Y3Ag4Ge4 (Immm) was studied in DFT-r2SCAN, where its 450 nm reflectance equals 49 %, its 550 nm reflectance equals 47 %, its 633 nm reflectance equals 47 % and its 650 nm reflectance equals 48 %. YMn2C2 (Fddd) was studied in DFT-r2SCAN, where its 450 nm reflectance equals 41 %, its 550 nm reflectance equals 45 %, its 633 nm reflectance equals 49 % and its 650 nm reflectance equals 50 %. Fe4WSc (#216) was studied in DFT-r2SCAN, where its 450 nm reflectance equals 57 %, its 550 nm reflectance equals 62 %, its 633 nm reflectance equals 63 % and its 650 nm reflectance equals 63 %. Within DFT-r2SCAN, Ag3ScY2 (#123) is found to have a 450 nm reflectance of 35 %, a 550 nm reflectance of 38 %, a 633 nm reflectance of 49 % and a 650 nm reflectance of 52 %. TaSe2 (#166) was studied in r²SCAN+rVV10, where its 450 nm reflectance equals 20 %, its 550 nm reflectance equals 36 %, its 633 nm reflectance equals 49 % and its 650 nm reflectance equals 51 %. Within DFT-r2SCAN, Sc2MgZr4 (Cmmm) is found to have a 450 nm reflectance of 55 %, a 550 nm reflectance of 55 %, a 633 nm reflectance of 56 % and a 650 nm reflectance of 56 %. HfIr2 (I41/amd) was studied in DFT-r2SCAN, where its 450 nm reflectance equals 53 %, its 550 nm reflectance equals 53 %, its 633 nm reflectance equals 53 % and its 650 nm reflectance equals 52 %. SnNiMg (#129) was studied in DFT-r2SCAN, where its 450 nm reflectance equals 40 %, its 550 nm reflectance equals 31 %, its 633 nm reflectance equals 48 % and its 650 nm reflectance equals 51 %. Within r²SCAN+rVV10, La6AsSe3S2 (#12) is found to have a 450 nm reflectance of 20 %, a 550 nm reflectance of 13 %, a 633 nm reflectance of 18 % and a 650 nm reflectance of 26 %. Within DFT-r2SCAN, CuNi2Sr (#160) is found to have a 450 nm reflectance of 53 %, a 550 nm reflectance of 54 %, a 633 nm reflectance of 53 % and a 650 nm reflectance of 53 %. SnPdTe4 (#10) was studied in r²SCAN+rVV10, where its 450 nm reflectance equals 69 %, its 550 nm reflectance equals 75 %, its 633 nm reflectance equals 75 % and its 650 nm reflectance equals 75 %. Zr5Fe4Rh (P4/mmm) was studied in DFT-r2SCAN, where its 450 nm reflectance equals 49 %, its 550 nm reflectance equals 50 %, its 633 nm reflectance equals 51 % and its 650 nm reflectance equals 52 %. BaSrB12 (Fm-3m) was studied in DFT-r2SCAN, where its 450 nm reflectance equals 31 %, its 550 nm reflectance equals 32 %, its 633 nm reflectance equals 31 % and its 650 nm reflectance equals 30 %. Zn2RuZr3 (#164) was studied in DFT-r2SCAN, where its 450 nm reflectance equals 46 %, its 550 nm reflectance equals 55 %, its 633 nm reflectance equals 58 % and its 650 nm reflectance equals 59 %. Within DFT-r2SCAN, GaIr4La2As3 (#115) is found to have a 450 nm reflectance of 45 %, a 550 nm reflectance of 43 %, a 633 nm reflectance of 46 % and a 650 nm reflectance of 47 %. Within DFT-r2SCAN, Al2BaGeSi (#156) is found to have a 450 nm reflectance of 49 %, a 550 nm reflectance of 41 %, a 633 nm reflectance of 39 % and a 650 nm reflectance of 39 %.